Task: estimate the RPBE//rev-vdW-DF2 result for RuCl4* + Si* → RuCl3* + SiCl* over Ru(0001) at an Si precoverage of 11.8 per nm² (slab cell with a surface area of 1.02 nm²) (remark: the layer has a lower arrangement that the search missed; the barrier may be too high, as the path starts above the reactants' lowest state; the surface itself rearranges; a lower path, on which other bonds change too, may exist; only an estimate, as no saddle converged).
Answer: transition-state destabilisation relative to the clean surface, both energies referenced to the gas (positive = less stable) 1.02 eV

Q: What does optB88-vdW//rev-vdW-DF2 give for the elementary step N2O(ad) → NO(ad) + N(ad) on acac-modified Mo(110) (ligand density 2.3 nm⁻²) (1.75 nm² cell, acac: acetylacetonate) (remark: the same calculation in rev-vdW-DF2 missed its lab check on clean surfaces' barriers; the layer has a lower arrangement that the search missed; the barrier may be too high, as the path starts above the reactants' lowest state; the layer rearranges into a higher form than its reference, and a lower one may exist; the clean surface's cell may differ in width; the clean surface's value is doubtful)?
A: The transition-state destabilisation relative to the clean surface, both energies referenced to the gas (positive = less stable) is 0.43 eV.

Q: What does rev-vdW-DF2 give for the reaction Ir(C2H4)2(acac)* → Ir(C2H4)(acac)* + C2H4* on Ir(211) precovered with 7.7 O per nm² (1.82 nm² cell, acac: acetylacetonate) (remark: this method missed its lab check on clean surfaces' barriers; DFT didn't follow the whole path; the clean surface's value is doubtful; it binds differently on the clean surface)?
A: The transition-state destabilisation relative to the clean surface, both energies referenced to the gas (positive = less stable) is 1.69 eV.

Q: What does rev-vdW-DF2 give for the splitting of surface-bound CH3CH(CH3)OH into surface-bound CH3CH(CH2)OH and H on the rhodium (111) surface already carrying 1.9 cyclopentadienyl ligands per square nanometer (slab cell with a surface area of 1.57 nm²) (remark: this method missed its lab check on clean surfaces' barriers; the clean surface's cell may differ in width)?
A: The transition-state destabilisation relative to the clean surface, both energies referenced to the gas (positive = less stable) is 0.17 eV.